compound, symmetry, theory, remark, result, lab value
matlockite-type strontium fluoroiodide, -, r2SCAN, -, density 4.66 g/cm³; energy above competing phases -47 meV/atom; cohesive energy 4.45 eV/atom, -
ferroelectric orthorhombic hafnium dioxide, -, HSE06, -, computed band gap 6.09 eV, HfO2 (phase not stated): band gap = 5.5 eV (bulk)
In6Pd2PtRh2, P4/mmm, PBE, -, volume 18.9 Å³ per atom, -
Ge2Ni3Sr, P63/mmc, r2SCAN, -, volume 16.6 Å³ per atom, -
BiTi, P4/nmm, PBE, -, volume 25.5 Å³ per atom, -
YMgCo2Ni2, Imm2, r2SCAN, -, net magnetic moment 0.57 μB per atom, -
F6FeMn, C2, r2SCAN+U, -, spin polarisation of a current along its best direction 0.0 %; largest altermagnetic splitting 0.00 eV; mean altermagnetic splitting 0.000 eV; lead of the best altermagnetic order over the best other -13.2 meV per magnetic atom, -
S7Si2Zn3, P42/mnm, r2SCAN, -, net magnetic moment 0.00 μB per atom, -
CuFeO4Si, Imma, r2SCAN+U, the magnetic order is undecided, net magnetic moment 0.00 μB per atom, -
Cl6Cu2Pd, C2/m, r2SCAN+rVV10, -, net magnetic moment 0.00 μB per atom, -
O4Pa2S, R-3m, r2SCAN, -, volume 13.7 Å³ per atom, -
C3Nb4, Pm-3m, r2SCAN, -, shear modulus 136.1 GPa; Young's modulus 351 GPa, -